Calculated properties

Within r2SCAN+rVV10 shifted to the HSE06 gap, ordered Rb₀.₂Na₀.₈Br (space group C2/m, no. 12) is found to have a long-wavelength limit of the optical refractive index n∞ of 1.67, a high-frequency dielectric constant ε∞ of 2.80, a refractive index at a wavelength of 589 nm of 1.70, a long-wavelength birefringence of 0.004, a birefringence Δn at 589 nm of 0.005 and a νd of 36. In the lab, Sb2Te3 (R-3m) shows an electronic permittivity of 51 (in the basal plane, 300 K, infrared reflectance). In the lab, Sb2Te3 (trigonal, R-3m) shows a refractive index of 9. Sb₂Te₃ (diantimony tritelluride) (space group C2/m, no. 12) was studied in r2SCAN+rVV10 shifted to the HSE06 gap, where its long-wavelength limit of the optical refractive index n∞ equals 5.14, its high-frequency dielectric constant ε∞ equals 26.4, its refractive index at a wavelength of 589 nm equals 5.20, its long-wavelength birefringence equals 1.199, its birefringence Δn at 589 nm equals 3.172 and its photon energy hν at the 1 per micron onset of direct absorption equals 0.70 eV. Li2 P2 Rb2 S6 (space group C2/m, no. 12) was studied in r2SCAN+rVV10 shifted to the HSE06 gap, where its long-wavelength limit of the optical refractive index n∞ equals 2.00, its high-frequency dielectric constant ε∞ equals 4.01, its refractive index at a wavelength of 589 nm equals 2.07, its long-wavelength birefringence equals 0.111, its birefringence Δn at 589 nm equals 0.120 and its νd equals 21. Within r2SCAN shifted to the HSE06 gap, Np1 O8 Pb2 Zn1 (space group Cmmm, no. 65) is found to have a long-wavelength limit of the optical refractive index n∞ of 2.24, a high-frequency dielectric constant ε∞ of 5.01, a refractive index at a wavelength of 589 nm of 2.33, a long-wavelength birefringence of 0.181, a birefringence Δn at 589 nm of 0.196 and a νd of 16. Fe1 H8 Li6 (space group Fm3̄m, no. 225) was studied in r2SCAN shifted to the HSE06 gap, where its long-wavelength limit of the optical refractive index n∞ equals 1.82, its high-frequency dielectric constant ε∞ equals 3.31, its refractive index at a wavelength of 589 nm equals 1.86, its νd equals 27, its photon energy hν at the 1 per micron onset of direct absorption equals 3.54 eV and its calculated onset energy in excess of the band gap Eg equals 0.43 eV. Within r2SCAN shifted to the HSE06 gap, Na3PuV2S6 (space group C2/m) is found to have a long-wavelength limit of the optical refractive index n∞ of 3.43, a high-frequency dielectric constant ε∞ of 11.8, a long-wavelength birefringence of 1.457, a birefringence Δn at 589 nm of 1.627, a photon energy hν at the 1 per micron onset of direct absorption of 1.05 eV and a calculated onset energy in excess of the band gap Eg of 0.17 eV. Within r2SCAN+U shifted to the HSE06 gap, La1 Mn1 O6 Po1 (space group C2/c, no. 15) is found to have a long-wavelength limit of the optical refractive index n∞ of 2.10, a high-frequency dielectric constant ε∞ of 4.40, a refractive index at a wavelength of 589 nm of 2.21, a long-wavelength birefringence of 0.165, a birefringence Δn at 589 nm of 0.187 and a photon energy hν at the 1 per micron onset of direct absorption of 2.30 eV. CuScSnSe3 (space group Cmcm) was studied in r2SCAN shifted to the HSE06 gap, where its long-wavelength limit of the optical refractive index n∞ equals 3.43, its high-frequency dielectric constant ε∞ equals 11.8, its refractive index at a wavelength of 589 nm equals 4.28, its long-wavelength birefringence equals 0.136, its birefringence Δn at 589 nm equals 0.196 and its photon energy hν at the 1 per micron onset of direct absorption equals 1.92 eV. Within r2SCAN+rVV10 shifted to the HSE06 gap, Dy1 Tb2 Te6 Tl3 (space group C2/m, no. 12) is found to have a long-wavelength limit of the optical refractive index n∞ of 3.01, a high-frequency dielectric constant ε∞ of 9.09, a refractive index at a wavelength of 589 nm of 3.53, a long-wavelength birefringence of 0.066, a birefringence Δn at 589 nm of 0.065 and a photon energy hν at the 1 per micron onset of direct absorption of 2.31 eV. Sb1 Se1 Te1 Tl1 (space group R3m, no. 160) was studied in r2SCAN+rVV10 shifted to the HSE06 gap, where its long-wavelength limit of the optical refractive index n∞ equals 4.87, its high-frequency dielectric constant ε∞ equals 23.7, its refractive index at a wavelength of 589 nm equals 6.56, its long-wavelength birefringence equals 0.114, its birefringence Δn at 589 nm equals 0.082 and its photon energy hν at the 1 per micron onset of direct absorption equals 0.82 eV. Within r2SCAN shifted to the HSE06 gap, La1 Li1 Ni1 Sn1 (space group F4̄3m, no. 216) is found to have a long-wavelength limit of the optical refractive index n∞ of 4.99, a high-frequency dielectric constant ε∞ of 24.9, a refractive index at a wavelength of 589 nm of 3.92, a photon energy hν at the 1 per micron onset of direct absorption of 0.98 eV, a calculated onset energy in excess of the band gap Eg of 0.43 eV and a photon energy hν at the 10 per micron onset of direct absorption of 1.03 eV. Gd7RuI12 (space group R-3) was studied in r2SCAN+rVV10 shifted to the HSE06 gap, where its long-wavelength limit of the optical refractive index n∞ equals 3.03, its high-frequency dielectric constant ε∞ equals 9.17, its refractive index at a wavelength of 589 nm equals 2.39, its long-wavelength birefringence equals 0.840, its birefringence Δn at 589 nm equals 0.322 and its photon energy hν at the 1 per micron onset of direct absorption equals 0.55 eV. Within r2SCAN+rVV10 shifted to the HSE06 gap, Ag1 Cs1 P1 Rb1 (space group Ama2, no. 40) is found to have a long-wavelength limit of the optical refractive index n∞ of 2.52, a high-frequency dielectric constant ε∞ of 6.34, a refractive index at a wavelength of 589 nm of 3.12, a long-wavelength birefringence of 0.338, a birefringence Δn at 589 nm of 0.774 and a photon energy hν at the 1 per micron onset of direct absorption of 2.06 eV. Rb2S3 (space group Cmc21) was studied in r2SCAN+rVV10 shifted to the HSE06 gap, where its long-wavelength limit of the optical refractive index n∞ equals 1.96, its high-frequency dielectric constant ε∞ equals 3.86, its refractive index at a wavelength of 589 nm equals 2.06, its long-wavelength birefringence equals 0.334, its birefringence Δn at 589 nm equals 0.404 and its photon energy hν at the 1 per micron onset of direct absorption equals 2.60 eV. Within r2SCAN+rVV10 shifted to the HSE06 gap, Cs3Br3F (space group C2/m) is found to have a long-wavelength limit of the optical refractive index n∞ of 1.74, a high-frequency dielectric constant ε∞ of 3.01, a refractive index at a wavelength of 589 nm of 1.95, a long-wavelength birefringence of 0.292, a birefringence Δn at 589 nm of 0.628 and a photon energy hν at the 1 per micron onset of direct absorption of 2.39 eV. Cr2 O12 Se4 Sr1 (space group P2/m, no. 10) was studied in r2SCAN+U shifted to the HSE06 gap, where its long-wavelength limit of the optical refractive index n∞ equals 1.89, its high-frequency dielectric constant ε∞ equals 3.59, its refractive index at a wavelength of 589 nm equals 1.93, its long-wavelength birefringence equals 0.078, its birefringence Δn at 589 nm equals 0.083 and its νd equals 36. Au2 Ge1 S4 Sr1 (space group I222, no. 23) was studied in r2SCAN+rVV10 shifted to the HSE06 gap, where its long-wavelength limit of the optical refractive index n∞ equals 2.55, its high-frequency dielectric constant ε∞ equals 6.49, its refractive index at a wavelength of 589 nm equals 2.74, its long-wavelength birefringence equals 0.175, its birefringence Δn at 589 nm equals 0.180 and its photon energy hν at the 1 per micron onset of direct absorption equals 2.81 eV. Br6 K1 Li1 Zn2 (space group C2/c, no. 15) was studied in r2SCAN+rVV10 shifted to the HSE06 gap, where its long-wavelength limit of the optical refractive index n∞ equals 1.76, its high-frequency dielectric constant ε∞ equals 3.08, its refractive index at a wavelength of 589 nm equals 1.79, its long-wavelength birefringence equals 0.016, its birefringence Δn at 589 nm equals 0.018 and its νd equals 31. C₁₈H₁₄BrN (space group P1, no. 1) was studied in r2SCAN+rVV10 shifted to the HSE06 gap, where its long-wavelength limit of the optical refractive index n∞ equals 1.83, its high-frequency dielectric constant ε∞ equals 3.35, its refractive index at a wavelength of 589 nm equals 1.90, its long-wavelength birefringence equals 0.187, its birefringence Δn at 589 nm equals 0.231 and its νd equals 16. O4 Sn1 Ti1 (space group Cm, no. 8) was studied in r2SCAN shifted to the HSE06 gap, where its long-wavelength limit of the optical refractive index n∞ equals 2.14, its high-frequency dielectric constant ε∞ equals 4.60, its refractive index at a wavelength of 589 nm equals 2.21, its long-wavelength birefringence equals 0.155, its birefringence Δn at 589 nm equals 0.166 and its νd equals 24. Within r2SCAN shifted to the HSE06 gap, Al1 Cd1 Ga1 S4 (space group I4̄, no. 82) is found to have a long-wavelength limit of the optical refractive index n∞ of 2.23, a high-frequency dielectric constant ε∞ of 4.99, a refractive index at a wavelength of 589 nm of 2.32, a long-wavelength birefringence of 0.026, a birefringence Δn at 589 nm of 0.026 and a νd of 19. Within r2SCAN+rVV10 shifted to the HSE06 gap, C₂₀H₁₃Cl₂N₃ (space group P1̄, no. 2) is found to have a long-wavelength limit of the optical refractive index n∞ of 1.87, a high-frequency dielectric constant ε∞ of 3.48, a refractive index at a wavelength of 589 nm of 1.93, a long-wavelength birefringence of 0.422, a birefringence Δn at 589 nm of 0.490 and a νd of 17. Ba2 Be1 P2 (space group Ibam, no. 72) was studied in r2SCAN+rVV10 shifted to the HSE06 gap, where its long-wavelength limit of the optical refractive index n∞ equals 2.91, its high-frequency dielectric constant ε∞ equals 8.47, its refractive index at a wavelength of 589 nm equals 3.42, its long-wavelength birefringence equals 0.272, its birefringence Δn at 589 nm equals 0.248 and its photon energy hν at the 1 per micron onset of direct absorption equals 1.20 eV. Within r2SCAN+rVV10 shifted to the HSE06 gap, H2 S2 Se1 Th2 (space group R3̄m, no. 166) is found to have a long-wavelength limit of the optical refractive index n∞ of 2.60, a high-frequency dielectric constant ε∞ of 6.78, a refractive index at a wavelength of 589 nm of 2.76, a long-wavelength birefringence of 0.110, a birefringence Δn at 589 nm of 0.113 and a νd of 14.